DFT results

* Ba2VN3 in Cmcm, S substituting for N (6-fold site), 1 in 18: r2SCAN (remark: doubtful: the moment doesn't fit the electron count, so bands are partly filled on this k-mesh) total magnetization of the cell 0.834 μB, highest spin moment of any atom 0.197 μB
* In2Te3 in No. 8, arsenic-for-tellurium substitution (AsTe) (3-fold site), 1 in 21: LDA (remark: doubtful) total magnetization of the cell 0.393 μB, highest spin moment of any atom 0.056 μB
* LiFeC2O6 in R-3, P substituting for O, 1 in 24: r2SCAN (remark: not the ground state) total magnetization of the cell 17 μB, highest spin moment of any atom 4.052 μB
* β-MgMoO4 in C2/m, Bi substituting for Mo (site 1 of 2), 1 in 4: PBEsol total magnetization of the cell 1 μB, highest spin moment of any atom 0.338 μB
* ordered Ge0.5Si2.5N4 in No. 82, neutral nitrogen-site vacancy (VN) (next to 3 Si), 28-atom cell: r2SCAN+rVV10 total magnetization of the cell 1 μB, highest spin moment of any atom 0.217 μB
* InSbSe3, Ti substituting for In in a sheet, 1 in 4: PBEsol (remark: doubtful) total magnetization of the cell 0.111 μB, highest spin moment of any atom 0.070 μB
* LaMnF5 in No. 15, iron-for-manganese substitution (FeMn), 1 in 4: mBEEF (remark: not the ground state) total magnetization of the cell 19 μB, highest spin moment of any atom 4.650 μB
* AcCd2BiO6 in No. 146, gallium-for-cadmium substitution (GaCd) (site 2 of 2), 1 in 6: PBEsol (remark: doubtful: the moment doesn't fit the electron count, so bands are partly filled on this k-mesh) total magnetization of the cell 0.875 μB, highest spin moment of any atom 0.163 μB